DFT results

[r2SCAN+rVV10] a free-standing (001) film of 4 cation layers cut from polar orthorhombic (Pca21) ZrO2, polar axis c, bare, faces named by its polarization as cut (remark: not checked against measurements; the film left that phase as it relaxed, and what it became depends on the search; the k-mesh can miss a band edge): ionisation energy EI on the P+ side = 7.36 eV, IP (P⁻ surface) = 7.36 eV, P+ surface electron affinity = 3.38 eV, Eea (negatively polarised face) = 3.38 eV, computed E_gap (counting any surface states) = 3.99 eV
[HSE06 on r2SCAN+rVV10 geometries] freestanding HfO2 membrane with (001) faces and 6 cation layers, derived from the tetragonal P42/nmc polymorph, indexing cell: 3.6 × 3.6 × 5.2 Å, in-plane lattice: relaxed, reference area: as cut, surfaces: bare (remark: not checked against measurements; the film left that phase as it relaxed, and what it became depends on the search; the k-mesh can miss a band edge): energy from the valence band maximum to the vacuum level (average of both surfaces) = 9.26 eV, mean electron affinity of the two faces = 3.41 eV, computed E_gap (counting any surface states) = 5.85 eV
[r2SCAN+rVV10] a free-standing (101) film of 6 cation layers cut from tetragonal (P42/nmc) Hf0.5Zr0.5O2, indexed on a 3.6 × 3.6 × 5.2 Å cell, Hf and Zr in alternate planes, bare (remark: not checked against measurements; the k-mesh can miss a band edge): energy from the valence band maximum to the vacuum level (average of both surfaces) = 7.13 eV, mean electron affinity of the two faces = 2.76 eV, computed E_gap (counting any surface states) = 4.37 eV